DFT results

Cr2AlC (R-3m), (11-20) surface, 8.4 Å film; HSE12s (remark: doubtful: it includes the strain energy of another functional's geometry); surface energy: 1.43 J/m²
Nb5W2 intermetallic (No. 139), (100) surface, slab thickness = 8.0 Å; optPBE-vdW (remark: doubtful: it includes the strain energy of another functional's geometry); surface energy: 2.90 J/m²
PtAg intermetallic (No. 164), (0001) surface, slab thickness = 9.5 Å; PBEsol; surface energy: 1.16 J/m²
MoIr4Cu3Al4 intermetallic (No. 5), (100) surface, slab thickness = 4.1 Å; HSE06 (remark: doubtful: it includes the strain energy of another functional's geometry); surface energy: 2.34 J/m²
niobium carbide Nb10C7 (No. 12), (010) surface, slab thickness = 15.5 Å; MACE-MPA-0 (machine-learned potential); surface energy: 2.19 J/m²
Ga2V2O7 (C2/m), (110) surface, 14.6 Å film; SevenNet-0 (machine-learned potential); surface energy: 0.23 J/m²
La6RuSn2 intermetallic (No. 189), (10-10) surface, slab thickness = 21.8 Å; r2SCAN; surface energy: 0.87 J/m²
Co3Ga2 intermetallic (No. 123), (110) surface, slab thickness = 7.9 Å; HSE03 (remark: doubtful: it includes the strain energy of another functional's geometry); surface energy: 1.11 J/m²
Fe6Co5Ni intermetallic (No. 164), (10-10) surface, slab thickness = 10.3 Å; SOGGA (remark: doubtful: it includes the strain energy of another functional's geometry); surface energy: 2.95 J/m²
LuYO4 (Cm), (010) surface, 9.1 Å film; MACE-MPA-0 (machine-learned potential); surface energy: 1.25 J/m²
BaYAgSe3 (Cmcm), (110) surface, 8.1 Å film; HSE06; surface energy: 0.54 J/m²
Zr4Zn3Al intermetallic (No. 123), (110) surface, slab thickness = 6.5 Å; r2SCAN; surface energy: 1.71 J/m²
CrRh intermetallic (No. 123), (110) surface, slab thickness = 11.1 Å; MACE-MPA-0 (machine-learned potential); surface energy: 2.29 J/m²
Ta3W2Mo3 intermetallic (No. 71), (100) surface, slab thickness = 8.0 Å; PET-OMat-S (machine-learned potential); surface energy: 3.42 J/m²
Pd4AuZn5 intermetallic (No. 123), (110) surface, slab thickness = 8.1 Å; PBEsol; surface energy: 1.51 J/m²
CrRh3 intermetallic (No. 221), (311) surface, slab thickness = 5.6 Å; PBEsol; surface energy: 3.00 J/m²
ordered In0.2Ga0.8P0.4As0.6(100) surface (No. 119), slab thickness = 4.0 Å; HISS (remark: doubtful: it includes the strain energy of another functional's geometry); surface energy: 0.61 J/m²
MgIrRhAl intermetallic (No. 216), (110) surface, slab thickness = 10.7 Å; PBEsol; surface energy: 2.18 J/m²
Mg3Y3Pd2Au intermetallic (No. 189), (10-10) surface, slab thickness = 19.3 Å; PBEsol; surface energy: 1.25 J/m²
Fe2Ni3Cu intermetallic (No. 123), (110) surface, slab thickness = 5.3 Å; PBEsol; surface energy: 2.60 J/m²
tantalum nickel silicide TaNiSi (No. 189), (10-10) surface, slab thickness = 5.3 Å; BEEF-vdW (remark: doubtful: it includes the strain energy of another functional's geometry); surface energy: 2.85 J/m²
lithium lanthanum germanide LiLaGe2 (No. 62), (001) surface, slab thickness = 21.5 Å; r2SCAN; surface energy: 1.04 J/m²
gallium tantalum oxide GaTaO4 (No. 12), (110) surface, slab thickness = 3.6 Å; HSE06; surface energy: 0.70 J/m²
Lu2O2Se (P-3m1), (11-20) surface, 5.6 Å film; PBEsol+D3 (remark: doubtful: it includes the strain energy of another functional's geometry); surface energy: 1.61 J/m²